DFT results

1. HfRhPdSn (F-43m), neutral Pd vacancy, 32-atom cell: r2SCAN+rVV10+SOC electronic DOS in a window of about ±0.4 eV centered on the Fermi energy 0.565 states/eV per atom
2. Ca2AgTeO6 (P1), neutral O vacancy (site 2 of 6), 30-atom cell: GGA-PBEsol electronic DOS in a window of about ±0.4 eV centered on the Fermi energy 0.150 states/eV per atom
3. C11b Cr2Al (I4/mmm), Cd substituting for Al, 1 in 9: optB88-vdW electronic DOS in a window of about ±0.4 eV centered on the Fermi energy 0.792 states/eV per atom
4. Mg9InGa2 (P4/mmm), Ge substituting for Ga, 1 in 8: GGA-PBEsol electronic DOS in a window of about ±0.4 eV centered on the Fermi energy 0.393 states/eV per atom
5. hafnium palladium zinc germanide Hf2PdZnGe2 (No. 26): HSE06 electronic DOS in a window of about ±0.4 eV centered on the Fermi energy 0.422 states/eV per atom
6. MgYCu4 (F-43m), Au substituting for Cu, 1 in 16: r²SCAN electronic DOS in a window of about ±0.4 eV centered on the Fermi energy 0.432 states/eV per atom
7. C15 TiCo2 (No. 227): SOGGA electronic DOS in a window of about ±0.4 eV centered on the Fermi energy 1.380 states/eV per atom
8. Ca2Ni4InSb3 (P-4m2), neutral Sb-on-Ni antisite (site 2 of 3), 30-atom cell: r2SCAN+rVV10 electronic DOS in a window of about ±0.4 eV centered on the Fermi energy 0.442 states/eV per atom